First-principles data

[r2SCAN] IrAl [Pm-3m], vacancy-mediated migration of Co, on the Al sublattice, in a pair with one Al vacancy: cobalt Bader net charge in the minimum-energy state = 0.53 e, local magnetic moment on Co in the most stable configuration = 2.04 μB, ground-state relaxation volume = -8.3 Å3, closest Co-Ir contact in the lowest-energy structure = 2.60 angstrom, closest Co-Al contact in the lowest-energy structure = 2.94 angstrom
[r2SCAN on r2SCAN+rVV10 geometries] CoSi₂(111) (bare, Si-Co-Si termination), surface Co atom (bonded to 7 Si, and to Ta of the adsorbate; 0.4 Å below the adsorbate-free surface's top heavy atom) beside intact adsorbed TaF5, coverage 0.91 × 10¹⁴ cm⁻² (remark: partly dissociated, with a bond stretched by over 18%): ground-state QTAIM charge of Co = -1.27 e, Bader charge on core-ionised Co, counting the hole's positive charge = -0.98 e